First-principles data

Ga6NP4As (R3, #146)
functional: GFN1-xTB (tight binding)
volume: 21.0 Å³/atom

Ga8PAs4Sb3 (Cm, #8), neutral arsenic vacancy (site 4 of 4), 32-atom cell, from the pure elements
functional: r2SCAN-L
remark: doubtful: it includes the strain energy of another functional's geometry
formation energy: 2.90 eV

scheelite-type YVO4 (I41/a), Au substituting for V, 1 in 4
functional: HSE06 hybrid DFT
remark: doubtful: it includes the strain energy of another functional's geometry
substitution energy: 13.44 eV

ScAu8Ag2, (100) film, about 14 Å thick (on the ordered crystal's own axes), with Cu for the outermost Ag
functional: DFT (PBEsol)
mean distance to the nearest neighbour: 2.732 Å
height between the outermost atoms: 12.51 Å
distance from a replaced site to the nearest atom of the rest of the film: 2.519 Å

(11-20) CrMo2CN2 surface (P-6m2, #187), 4.2 Å film
functional: r2SCAN+rVV10
computed band gap: 0.00 eV

V3Mo3Sb2 (R32), (10-10) surface, 10.1 Å film
functional: v2-sregTM
work function: 4.21 eV

CaAuAs (P-6m2), (11-20) surface, 19.5 Å film
functional: HSE12s
density of states within about 0.2 eV of the Fermi level: 0.180 states/eV per atom

Pb2Cd2S3Te (P1, #1), neutral interstitial fluorine atom, 32-atom cell, from the pure elements
functional: DFT (PBEsol)
formation energy: -2.25 eV

Fe2NiTe2 (iron nickel telluride) (Ibam, #72)
functional: HSE06+D3(BJ)
computed band gap: 0.00 eV

SrYAgSe3 (strontium yttrium silver selenide) (P21/m, #11), neutral yttrium vacancy, 24-atom cell, from the pure elements
functional: DFT-LDA
remark: doubtful: it includes the strain energy of another functional's geometry
formation energy: 7.67 eV

Sn2HfF8, neutral Sn vacancy in a sheet, 33-atom cell, from the pure elements
functional: r2SCAN meta-GGA
formation energy: 2.54 eV

MnGa3 intermetallic (P42/mnm, #136)
functional: DFT (PBEsol)
elastic constant C13: 81.14 GPa
elastic constant C33: 152.3 GPa
elastic constant C44: 87.97 GPa
largest spin moment on one atom: 0.951 μB
Poisson's ratio (Hill average): 0.248
longitudinal speed of sound in a polycrystal: 5.401 km/s